Computed values

With rev-vdW-DF2, we obtain for EtI adsorbed on bare Mo(110) (coverage 0.89 per nm², intact) (remark: at best metastable, as a reacted form is lower in r2SCAN+rVV10) a shortest bond length between an I atom of the adsorbate and an Mo atom of the surface of 2.81 angstrom.